Simulation summary

orthorhombic BaCdS₂ (No. 62), (001) face, film thickness 6.9 Å by HISS => conduction band minimum below the vacuum level 3.41 eV